Simulation summary

crystal & symmetry & case & functional & remark & result \\
\hline
AgPt7 & Fm-3m, #225 & - & DFT-LDA & doubtful: it includes the strain energy of another functional's geometry & formation energy from the elements 0.01 eV per atom \\
HfTa6Nb2 & P-3m1 & - & PET-OMat-S (machine-learned potential) & - & stiffness matrix element C44 35.23 GPa; VRH Poisson's ratio 0.410; aggregate compressional wave velocity VP 3.788 km/s; polycrystalline shear wave velocity 1.479 km/s; θD from elastic constants 188.1 K \\
C6H6FNO & P2_1, #4 & - & HSE06+D3(BJ) & - & formation energy from the elements -0.30 eV per atom \\
Mn2Fe3Pt3 & R3m & - & MACE-MPA-0 (machine-learned potential) & - & V/N 13.8 Å³ per atom \\
Rh3Pu & Pm-3m, #221 & ε_biax = +3% in the (110) plane & PET-OMat-S (machine-learned potential) & - & strain-induced change in total energy 24.48 meV per atom; direction-averaged in-plane stress σip (positive for tension) 7.987 GPa \\
ZrNb4STe9 & Cm, #8 & - & HSE & doubtful: it includes the strain energy of another functional's geometry & formation energy from the elements -0.69 eV per atom \\
SnInV6 & Pm-3, #200 & - & GGA-PBEsol & - & formation energy from the elements 0.01 eV per atom \\
ordered Cs0.5Rb0.5InBr2 & P1, #1 & - & GGA-PBEsol & - & hole effective mass (harmonic mean over directions) 0.598 m_e; energy relative to the C2 ordering with 100% unlike pairs -2.776 meV per atom \\
cesium oxide (Cs2O) & Pnnm, #58 & - & DFT-LDA & doubtful: it includes the strain energy of another functional's geometry & total energy with respect to the R-3m structure 67.11 meV per atom \\
InAgSTe & R3m, #160 & - & GGA-PBEsol & - & bulk modulus K 51 GPa \\
SnTi3 & Pmmn, #59 & - & MS-B86bl & - & density of states N(E) averaged over approximately EF ± 0.2 eV 1.082 states/eV per atom \\
IrPdCoFe3 & P3m1, #156 & - & GGA-PBEsol & - & magnetic moment per atom 1.69 Bohr magnetons per atom \\
GaBiO3 & P4mm, #99 & - & r²SCAN+D3(BJ) & - & me* 0.36 m_e \\
Sc2Ge2O5 & P-3m1, #164 & - & rev-vdW-DF2 & - & me* 0.63 m_e \\
Bi2Ba4S & I4/mmm, #139 & external pressure of 1.5 GPa & PBE0 & - & calculated Eg 1.61 eV \\
Bi4Te2S & R-3m & - & rVV10 & without LO-TO splitting & highest phonon wavenumber at q = 0 (without LO–TO splitting) 181 cm^-1 \\
Pb5Cu4Y2 & I4/mmm, #139 & - & PET-OMAD-S (machine-learned potential) & doubtful: the cell is unstable against strain in DFT & stiffness matrix element C11 96.99 GPa; stiffness matrix element C12 43.37 GPa; stiffness matrix element C13 43.94 GPa; stiffness matrix element C33 95.06 GPa; stiffness matrix element C44 -11.92 GPa \\
ordered ScP0.5Sb0.5 & P6_3/mmc, #194 & - & GGA-PBEsol & - & V/N 21.1 Å³ per atom \\
NbFeGe2 & Pmmn, #59 & ↑↓↑↓ spin order & WC & - & magnetic moment per atom 0.00 Bohr magnetons per atom \\
Ba6NiZn & P-31c & - & r²SCAN & - & ρ 3.791 g/cm^3; mean NN distance 3.139 angstrom; lattice parameter a 7.919 angstrom; unit-cell parameter c 15.29 angstrom; average distance from the Zn site to its 6 nearest neighbors 3.380 angstrom \\
Fe3Zn & R-3m & spins ferromagnetic & MS-PBEl & doubtful: it includes the strain energy of another functional's geometry & formation energy from the elements 0.09 eV per atom \\
C4H10F4PbS2 & P2_1/c, #14 & - & rVV10 & doubtful & me* 3.87 m_e \\
ordered YSc0.5Ga0.5N2 & Pmmm, #47 & - & HSE & - & calculated Eg 1.55 eV \\
potassium hexafluorostannate (K2SnF6) & Fm-3m, #225 & - & PET-MAD-S 1.6 (machine-learned potential) & - & formation energy from the elements -2.96 eV per atom \\
CuGeF4 & C2/c, #15 & external pressure of 9 GPa & r²SCAN & - & maximum spin magnetic moment on a single atom 0.753 μB \\
C4H8N10O8 & P-1, #2 & ε_biax = +1.6% in the (010) plane & HSE06+D3(BJ) & doubtful & me* 4.05 m_e \\
InFe6Ge & P4/mmm, #123 & - & r²SCAN & - & magnetic moment per atom 1.92 Bohr magnetons per atom \\
BiCdCsBr6 & P-31c, #163 & - & HSE & - & V/N 42.4 Å³ per atom \\
VSrF6 & R-3m, #166 & - & GAM & - & formation energy from the elements -3.21 eV per atom \\
Bi3Se3O & P6_3/m, #176 & - & GGA-PBEsol & doubtful & density of states N(E) averaged over approximately EF ± 0.4 eV 0.320 states/eV per atom \\
zinc-blende ZnPo & - & - & PET-MAD-S 1.6 (machine-learned potential) & - & bulk modulus K 42 GPa \\
SnCoTiLi & F-43m, #216 & - & GGA-PBEsol & - & me* 4.53 m_e \\